DFT results

- CaSc4Rh5 (P4/mmm, tetragonal): r²SCAN mean Bader basin volume (Ca) 12.7 Å³, mean Bader basin volume (Sc) 10.1 Å³, mean Bader basin volume (Rh) 23.7 Å³
- Ni2Pt3Ag (P4/mmm): r²SCAN mean Bader basin volume (Ni) 9.7 Å³, mean Bader basin volume (Pt) 16.9 Å³, mean Bader basin volume (Ag) 14.7 Å³
- NaAg2Br3 (I4/mmm): r2SCAN+rVV10 mean Bader basin volume (Na) 9.1 Å³, mean Bader basin volume (Ag) 20.0 Å³, mean Bader basin volume (Br) 31.8 Å³
- Li4RhHfO6 (C2, monoclinic): r²SCAN mean Bader basin volume (Li) 3.0 Å³, mean Bader basin volume (Rh) 10.8 Å³, mean Bader basin volume (Hf) 9.7 Å³, mean Bader basin volume (O) 13.5 Å³
- Ni5P (C2/m): r²SCAN mean Bader basin volume (Ni) 10.2 Å³, mean Bader basin volume (P) 11.8 Å³
- CsPb2PdBr8 (P-1, triclinic): r2SCAN+rVV10 mean Bader basin volume (Cs) 37.9 Å³, mean Bader basin volume (Pb) 25.2 Å³, mean Bader basin volume (Pd) 15.5 Å³, mean Bader basin volume (Br) 34.8 Å³
- C6H10N8O12Sr (C2/c): r2SCAN+rVV10 mean Bader basin volume (Sr) 17.1 Å³, mean Bader basin volume (C) 7.6 Å³, mean Bader basin volume (O) 15.7 Å³, mean Bader basin volume (N) 10.1 Å³, mean Bader basin volume (H) 2.7 Å³
- SrSnP (P4/nmm, tetragonal): r2SCAN+rVV10 mean Bader basin volume (Sr) 19.4 Å³, mean Bader basin volume (Sn) 30.1 Å³, mean Bader basin volume (P) 35.2 Å³
- KPu2F8 (C2/m, monoclinic): r2SCAN+U mean Bader basin volume (K) 19.3 Å³, mean Bader basin volume (Pu) 16.0 Å³, mean Bader basin volume (F) 14.4 Å³
- Y12Ni6Ag (Im-3): r²SCAN mean Bader basin volume (Y) 20.4 Å³, mean Bader basin volume (Ni) 25.9 Å³, mean Bader basin volume (Ag) 42.5 Å³
- Ca2Pt4CuAl3 (P-4m2, tetragonal): r²SCAN mean Bader basin volume (Ca) 13.2 Å³, mean Bader basin volume (Pt) 29.8 Å³, mean Bader basin volume (Cu) 14.1 Å³, mean Bader basin volume (Al) 7.2 Å³
- SrVSi2O6 (C2/c, monoclinic): r2SCAN+U mean Bader basin volume (Sr) 15.9 Å³, mean Bader basin volume (V) 10.0 Å³, mean Bader basin volume (Si) 2.8 Å³, mean Bader basin volume (O) 14.5 Å³